Computed values

* wurtzite aluminium nitride, Mg–Ga complex (Mg(Al)–Ga(Al)), charge 0, spin 1/2, about Cs symmetry, nucleus: N with 2 Al at 1.90 Å, 1 Ga at 1.96 Å and 1 Mg at 2.24 Å, with the most spin: r²SCAN on HSE06 geometries (remark: in a test radical the isotropic part was over 25% off the all-electron value) a_iso(¹⁴N) 31.9 MHz, ¹⁴N anisotropic hyperfine constant b (A∥ = a + 2b) 26.7 MHz
* wurtzite GaN in P63mc, interstitial Au, charge +2, spin 1/2, about Cs symmetry, nucleus: N with 2 Ga at 1.89 Å and 1 Au at 1.90 Å, with the most spin: r²SCAN on HSE06 geometries (remark: in a test radical the isotropic part was over 25% off the all-electron value) a_iso(¹⁴N) 51.2 MHz, ¹⁴N anisotropic hyperfine constant b (A∥ = a + 2b) 34.7 MHz